MgZn3Se4 (P-43m), Nb_Mg center, atomically ordered alloy by DFT-HSE06 (remark: less sure for a partly filled d or f shell; the host's gap may be too narrow) -> trap level Et − Ev (2+/+) 0.63 eV, trap depth Ec − Et (2+/+) 2.01 eV, trap level Et − Ev (+/0) 2.42 eV, trap depth Ec − Et (+/0) 0.22 eV
Al/Ru-terminated RuAl(110): Al(Me-amd)(CH3)* -> Al(CH3)* + Me-amd*, Me-amd: N,N'-dimethylacetamidinate by RPBE//rev-vdW-DF2 -> forward activation barrier from the adsorbed reactant 0.70 eV
wurtzite GaN (P6_3mc), Ca_Ga center, defect charge +1, total spin 1, approximate point group Cs by r²SCAN on HSE06 geometries -> combined contribution of all calcium atoms to the net spin magnetisation 0.07 electrons, combined contribution of all gallium atoms to the net spin magnetisation -0.06 electrons, combined contribution of all nitrogen atoms to the net spin magnetisation 1.99 electrons
O2 on Ir(111) at an initial Cp coverage of 1.2 nm⁻², simulation cell of 1.61 nm² in the surface plane by optB88-vdW//rev-vdW-DF2 (remark: the same calculation in rev-vdW-DF2 missed its lab check on clean surfaces; the clean surface's cell may differ in width) -> ΔΔE_ads vs. clean surface (positive = weaker binding) -0.05 eV
alpha-Al2O3 (R-3c), Ca on Al's site next to Si on Al's site, charge +1, spin 1/2, about C1 symmetry, nucleus: Al with 6 O at 1.80 to 2.18 Å, 2.18 Å from the atom with the most spin by DFT-HSE06 -> aluminum-27 nuclear quadrupole coupling eQV_zz/h -6.88 MHz, asymmetry of the EFG tensor 0.82, site spin magnetisation (Voronoi-cell integration) -0.007 electrons, Ns↑ − Ns↓ in the atom's PAW sphere -0.003 electrons, site-projected net spin of p character (PAW sphere) -0.004 electrons, d-orbital spin population in the atom's PAW sphere -0.001 electrons
H/Si(100)-(2×1) with H-Si-Si-H dimers, etch step (*Si)2(*SiH)Si• + SF4(g) → (*Si)2(*SiH)SiF + SF3(g) (the dangling bond taking F from SF4), periodic slab with a lateral area of 1.18 nm² by HSE06-D3(BJ)//r²SCAN+rVV10 (remark: not checked against measurements; its electronic state is in doubt) -> energy of the adsorbed products relative to the separated reactants -1.68 eV
a-SiO2 with 2.1 OSiMe3/nm² and 2.1 OH/nm², etch step (*O)3Si(OSi(CH3)3) + HF(g) + HF(g) → (*O)2SiF(OSi(CH3)3) + *OH + HF(g) (HF breaking the Si-O back bond, with a second HF as the proton's relay), initial d(Si-O) = 1.60, 1.60, 1.66, 1.66 Å at the reacting Si, 1.66 Å bond broken, cell area 1.45 nm² by RPBE//r²SCAN+rVV10 (remark: not checked against measurements; one patch of a glass that a learned potential made; one site of one small amorphous model; the reference surface relaxed to a lower form) -> pre-reaction coadsorption energy of the two molecules (negative values indicate binding) -0.64 eV, ΣE(isolated products) − ΣE(isolated reactants) -0.19 eV, reaction energy E_rxn (separated reactants to separated products, best of the sites sampled) -1.26 eV, energy of the adsorbed products relative to the separated reactants -0.47 eV
dissociation step *(CH3)2NNH2 → *N(CH3)2 + *NH2 on F/Ru(0001) with 11.8 F atoms per nm² already on the surface, simulation cell of 1.02 nm² in the surface plane by harmonic transition-state theory on r²SCAN+rVV10//rev-vdW-DF2 (remark: the same calculation in rev-vdW-DF2 missed its lab check on clean surfaces' barriers; the barrier may be too high, as the path starts above the reactants' lowest state; may be too fast, as any rise to the separated fragments isn't counted) -> log10 kf(200 °C) in s⁻¹ -3.0, log10 kf(300 °C) in s⁻¹ -0.4, log10 kf(400 °C) in s⁻¹ 1.5